Calculated properties

Crystal, Space group, Case, Theory, Remark, Result
SiH2Cl2 adsorbed on Si-terminated IrSi(011) (b < a < c) precovered with 8.9 Cl nm⁻², -, in-plane cell area 1.57 nm², r2SCAN+rVV10//rev-vdW-DF2, the same calculation in rev-vdW-DF2 missed its lab check on clean surfaces; an adsorbed state may be short-lived, change in adsorption energy from the clean surface (positive if weaker) 0.14 eV
surface reaction Ir(CH2CHCH2)* + H* = Ir* + CH3CHCH2* on the (100) facet of Ir, -, -, optB88-vdW//rev-vdW-DF2, "the same calculation in rev-vdW-DF2 missed its lab check; the saddle is only one stage's, and another may be higher; DFT didn't follow the whole path; an earlier saddle may be higher", activation barrier from the separately adsorbed reactants 1.16 eV
gallium nitride, -, "Fe–Ca complex (Fe_Ga–Ca_Ga), -1 charge state, S = 5/2, symmetry close to Cs", hybrid DFT (HSE06), -, net spin on all the Ca atoms 0.01 electrons; net spin on all the Fe atoms 4.09 electrons; net spin on all the Ga atoms 0.11 electrons; net spin on all the N atoms 0.79 electrons
amorphous Ga-Zn oxide (Ga:Zn = 2:1), -, "O atom (neighbours Ga at 1.87 Å (which has 4 O), Ga at 1.87 Å (4 O), Zn at 1.92 Å (4 O); 3.9 Å from the defect) at an O vacancy (charge 0; the missing O was bonded to 3 Ga; nearest metals Ga at 1.4 Å, Ga at 2.2 Å, Ga at 2.8 Å, Zn at 3.3 Å and Ga at 3.3 Å)", DFT (r2SCAN), such values missed their lab check; a learned potential made the glass, quadrupole coupling C_Q of ¹⁷O 7.04 MHz; field-gradient asymmetry η 0.39
germanium telluride, "R3m, No. 160", "polar rhombohedral structure, in compression along [0001], other stresses relaxed", DFT (r2SCAN), past the first instability in r2SCAN, distance between the Ge-Te neighbours that the load stretches most (at 20% compressive strain) 2.957 Å; distance between the Ge-Te neighbours that the load stretches most (at 22% compressive strain) 2.958 Å; distance between the Ge-Te neighbours that the load stretches most (at 24% compressive strain) 2.963 Å; distance between the Ge-Te neighbours that the load stretches most (at 26% compressive strain) 2.966 Å; distance between the Ge-Te neighbours that the load stretches most (at 28% compressive strain) 2.968 Å; distance between the Ge-Te neighbours that the load stretches most (at 30% compressive strain) 2.974 Å
adsorbed Al(C2H5)3 on the aluminum-terminated (110) surface of Al3Ta already bearing 7.2 CH3 per square nanometer, -, in-plane cell area 1.4 nm², rev-vdW-DF2, it may split as it lands; the layer has a lower arrangement that the search missed, net Bader charge on the adsorbate -0.02 e; work function change on adsorption 0.09 eV; highest harmonic wavenumber of the adsorbate 2985 cm-1
"indium gallium oxide (amorphous, 1 In per 5 Ga)", -, "O atom (neighbours Ga at 1.81 Å (which has 4 O), In at 2.18 Å (6 O), In at 2.32 Å (5 O); 3.13 Å from the defect) at an O vacancy holding one H (charge -1; as H on metal; the missing O was bonded to 1 In and 2 Ga; nearest metals Ga at 1.7 Å, In at 1.9 Å, Ga at 2.1 Å, Ga at 3.1 Å and Ga at 3.6 Å)", r2SCAN ΔSCF, "not checked against measurements; a learned potential made the glass; metals trap two of the electrons, and in HSE06 such forms are almost never as stable as charge +1; without the cell's charged background, about 0.2 eV higher per unit of positive charge", core-level O 1s binding-energy shift (relative to its element's mean in the defect-free film) -0.93 eV
the reaction NiCl2* → NiCl* + Cl* on Si-terminated NiSi2(111) precovered with 15.6 Si per nm², -, 1.15 nm² cell, harmonic transition-state theory on RPBE//rev-vdW-DF2, an adsorbed state may be short-lived; it may split as it lands, log10 of the forward rate constant in s⁻¹ (200 °C) 12.2; log10 of the forward rate constant in s⁻¹ (300 °C) 12.2; log10 of the forward rate constant in s⁻¹ (400 °C) 12.2
vacuum-separated ZrO2 (100) slab containing 6 cation planes and constructed from the non-centrosymmetric orthorhombic structure (space group Pca2_1), -, "polar axis c, 1×2 cell, bare, doped with 1 Nb for Zr and 1 N for O per 51 Å² cell, dopants in the middle layers", r2SCAN on r2SCAN+rVV10 geometries, not checked against measurements; the doped film is only metastable, solution energy (taking up monoclinic NbON and giving off monoclinic ZrO2) 0.486 eV per Nb; magnitude of the change on doping in the vacuum-level step 0.08 eV
alpha-Al2O3, R-3c, "Y on Al's site next to a vacancy of O, net spin 1 μB at charge -1 and 0 μB at charge -2", HISS, the spin is unsure; this method missed its lab check, transition level above valence band (-1/-2) 8.61 eV; transition level below conduction band (-1/-2) 0.83 eV
(001)Si/SiO2 structure at 1.5% equibiaxial compressive strain, -, Si atom (bonded to 1 O at 1.62 Å and 3 Si at 2.31 to 2.32 Å; bonded to the added O; 8.7 Å into the Si from the other interface) at interstitial O (charge 0; 8.1 Å into the Si from the interface) in a stack, hybrid DFT (HSE06), one small model of the interface, intrinsic-atomic-orbital (IAO) charge of Si (ground state) 0.57 e
ScAl7N8, Cm, "K on Sc's site, an ordered alloy", hybrid DFT (HSE06), -, zero phonon line (electron capture at charge -1) 2.91 eV; relaxation energy (electron capture at charge -1) 0.89 eV; mean phonon energy (electron capture at charge -1) 72 meV; lower bound on the Huang Rhys factor (electron capture at charge -1) 12.4; classical barrier to nonradiative capture (electron capture at charge -1) 1.15 eV; emission peak if radiative (electron capture at charge -1) 2.03 eV
Ag(111) with no preadsorbed species, -, "band of the umbrella of CH3 bonded to N (mixed with the antisymmetric deformation of CH3 bonded to Si; 2 modes per cell) at the reacting site after the step SiMe3(NMe2) → SiMe3* + NMe2*, in-plane cell area of 1.2 nm²", r2SCAN+rVV10, not checked against measurements; the product may have lower forms, "infrared intensity (per cell, field normal to the surface) 0.4 km/mol"
gaseous MnCpF, -, name: (cyclopentadienyl)fluoromanganese, G0W0@ωB97X-D3(BJ)//ωB97X-D3(BJ), not checked against measurements, "binding energy of occupied level 1 (counted from the highest, with levels of like energy grouped) 8.5 eV; binding energy of occupied level 2 (counted from the highest, with levels of like energy grouped) 9.4 eV; binding energy of occupied level 3 (counted from the highest, with levels of like energy grouped) 10.8 eV; binding energy of occupied level 4 (counted from the highest, with levels of like energy grouped) 11.8 eV; binding energy of occupied level 5 (counted from the highest, with levels of like energy grouped) 12.5 eV; binding energy of occupied level 6 (counted from the highest, with levels of like energy grouped) 12.8 eV"
α-quartz SiO2(10-10) with 7.6 vicinal OH/nm², -, "C atom (bonded to 3 H and Ga; one of 3 alike) of intact adsorbed GaMe3, at a coverage of 0.76/nm²", PBEsol ΔSCF on r2SCAN+rVV10 geometries, not checked against measurements, core-level C 1s binding-energy shift (relative to C bonded to 3 H and Ga in gaseous GaMe3) -0.66 eV
In2O3 (amorphous), -, "reaction In-O + CH3OH → In-OCH3 + H-O of one molecule with one In-O bond, one representative scissile bond (2.19 Å), attacked In centre bound to 6 O, leaving-group O bound to 4 In at 97°, 98° and 99° to the scissile bond", r2SCAN+rVV10, a learned potential made the glass; other bonds change too; the molecule splits at another bond first; the attacked bond doesn't fully break, zero-point correction to the reaction energy (from the free gas and the empty glass) 0.11 eV
hafnium oxide, "Pca2_1, No. 29", "vacancy–Y complex (Va_O–Y_Hf), charge +2, spin 1/2, on the O site with 3 Hf at a mean 2.10 Å, about C1 symmetry, nucleus: Hf with 7 O at 2.01 to 2.25 Å, 3.09 Å from the atom with the most spin", PBEsol on HSE06 geometries, the electron may be partly the host's own, net spin on the atom (in its Voronoi cell) -0.005 electrons
"indium gallium oxide (amorphous, 2 In per 1 Ga)", -, "In atom (bonded to 5 O; 2.32 Å from the defect) at an O vacancy (charge +2; the missing O was bonded to 4 In; nearest metals In at 2.3 Å, In at 2.3 Å, In at 2.5 Å, In at 2.7 Å and Ga at 3.8 Å)", HSE06 on r2SCAN geometries, "such values missed their lab check, which had only other elements; a learned potential made the glass", quadrupole coupling C_Q of ¹¹⁵In -236 MHz
a-InGaZnO (In:Ga:Zn = 3:2:1), -, "O atom (neighbours In at 2.10 Å (which has 6 O), In at 2.18 Å (6 O), In at 2.19 Å (5 O), In at 2.64 Å (6 O)), quenched sample no. 8, free of defects, convolved with a 1 eV broadening function, energies calibrated on the observed peak of ZnO", r2SCAN with half a core hole, not checked against measurements; a learned potential made the glass, peak cross-section of the O K-edge absorption (1st of 2 peaks) 1.13 Mb; peak cross-section of the O K-edge absorption (2nd of 2 peaks) 0.89 Mb
a-InGaZnO (In:Ga:Zn = 2:3:1), -, "O atom (bonded to 2 In and 1 Ga; 3.00 Å from the defect) at an O vacancy holding one H (charge +1; as H on metal; the missing O was bonded to 3 In; nearest metals In at 2.0 Å, In at 2.1 Å, In at 2.4 Å, Ga at 3.1 Å and Zn at 3.3 Å)", HSE06 on r2SCAN geometries, such values missed their lab check; a learned potential made the glass, quadrupole coupling C_Q of ¹⁷O 6.62 MHz
"near-interfacial V_O in an amorphous HfO2/Al2O3 bilayer, both layers amorphous", -, "layer: amorphous Al2O3, distance from interface 1: 0.9 Å, bonded atoms: 2 Al + 1 Hf, Fermi level: VBM of a-HfO2, reference: O2 molecules", hybrid DFT (HSE06), one site in one model; not checked against measurements, formation energy (charge +1) 3.26 eV; formation energy (charge 0) 6.63 eV
"bare NiSi(010), in the setting Pnma, whose b is the shortest axis", -, "surface Ni atom (bonded to 6 Si, and to Ti of the adsorbate; 1.4 Å below the adsorbate-free surface's top heavy atom) beside intact adsorbed Ti(OMe)4, coverage 0.89 per nm²", PBEsol ΔSCF on r2SCAN+rVV10 geometries, "its lab check passed, but had no case like this; the thin slab distorts; the surface is metastable, as it has a lower form; partly dissociated, with a bond stretched by over 18%", core-level Ni 2p3/2 binding-energy shift (relative to the substrate's own line) -0.24 eV
gaseous GeH(NMe2)2, -, name: bis(dimethylamido)hydridogermanium, G0W0@ωB97X-D3(BJ)//ωB97X-D3(BJ), not checked against measurements, "binding energy of occupied level 7 (counted from the highest, with levels of like energy grouped) 11.7 eV; binding energy of occupied level 8 (counted from the highest, with levels of like energy grouped) 11.9 eV; binding energy of occupied level 9 (counted from the highest, with levels of like energy grouped) 13.1 eV; binding energy of occupied level 10 (counted from the highest, with levels of like energy grouped) 13.8 eV; binding energy of occupied level 11 (counted from the highest, with levels of like energy grouped) 14.3 eV; binding energy of occupied level 12 (counted from the highest, with levels of like energy grouped) 14.9 eV"
tungsten disilicide, "I4/mmm, No. 139", "interstitial Cl (Cl_i) diffusion, slowest axis ∥ [001]", r2SCAN+rVV10 + harmonic transition-state theory on rescaled r2SCAN geometries and vibrations, "not checked against measurements; most of the impurity would be trapped at vacancies, so a measured diffusivity would be lower", log10 of the diffusivity in m²/s (100 °C) -31.8; log10 of the diffusivity in m²/s (400 °C) -20.0; log10 of the diffusivity in m²/s (800 °C) -14.5; activation energy of diffusion (Arrhenius slope at 400 °C) 1.96 eV; log10 of the diffusion prefactor D0 in m²/s (400 °C) -5.3
"strontium and titanium co-doped AlN, rocksalt phase, at 12.5% and 12.5% of the cation sites, respectively", -, "fully relaxed, single Al36Sr6Ti6N48 SQS", HSE06 on r2SCAN+rVV10 geometries, this method missed its lab check, theoretical band gap (counting any defect levels) 2.25 eV
substitutional Sc at a site 4.4 Å below the W(110) surface, -, -, rev-vdW-DF2, -, height of Sc above the clean surface's top atoms -4.41 Å; displacement of Sc from the lattice site 0.01 Å; distance from Sc to the nearest W 2.78 Å; Bader charge of Sc 1.22 e; largest displacement of a host atom 0.04 Å
single interstitial Mo atom in a-As2Se3, -, "q = +1, cell-to-cell mean", DFT (r2SCAN), a learned potential made the glass; the guest binds to a flaw of the glass in some cells, Bader charge of Mo (at the start of migration) 1.11 e; net spin moment (at the start of migration) 1 μB; distance from Mo to its nearest atom (at the start of migration) 2.34 Å; strain energy of the glass (at the start of migration) 3.03 eV
HF-induced Si–C bond scission in Si(CH3)(OH)2–CH3 (low-k OSG cluster model) in water, -, "3 further explicit waters, etchant at 1 mol/L, a second alternative to the lowest path found, direct path with no adduct", PBE0-D3(BJ)/SMD//B3LYP-D4, this method missed its lab check, Gibbs energy barrier at 25 °C (largest rise from the reactants or any minimum reached first) 167.1 kJ/mol
amorphous HfO2 film on a monolayer of MoS2, -, O atom (bonded to 3 Hf at 2.15 to 2.31 Å; 0.0 Å from the defect's centre; 2.0 Å into the amorphous HfO2 from the interface) at an O dangling bond (backed by three Hf) (charge -1; 2.0 Å into the amorphous HfO2 from the interface) in a stack, HSE06 on HSE06+D3(BJ) geometries, one small model of the interface, intrinsic-atomic-orbital (IAO) charge of O (ground state) -0.88 e
gas-phase formation of NiHCl and SiHCl3 from NiCl2 and SiH2Cl2 via ligand exchange, -, -, CCSD(T)//ωB97X-D3(BJ), not checked against measurements; a large T1 diagnostic, reaction enthalpy at 298 K 56.1 kJ/mol
gaseous ClCO, -, name: chloroformyl radical, binary-encounter-Bethe (BEB) theory on G0W0 levels//ωB97X-D3(BJ), not checked against measurements, electron energy at the peak of the ionization cross section 82 eV
the fourth transition state in the aqueous cleavage of the Si-N bond of SiCl(OH)2-NHSiH3 (a cluster model of nitride with leftover Cl) by F⁻ with NH4⁺, -, "3 further explicit waters, etchant at 1 mol/L, its parts already together, associative path; at this point: Si-N breaks", B3LYP-D4/C-PCM, -, Si-N distance (bond to the leaving group) 2.446 Å; magnitude of the imaginary frequency 175 cm-1